First-principles data

Task: estimate the PBEsol+D3(BJ) result for KRbGa2F6 (P1) (remark: doubtful: it includes the strain energy of another functional's geometry).
Answer: ΔE_mix vs. P-1 RbGaF3 and P-1 KGaF3 2.206 meV/atom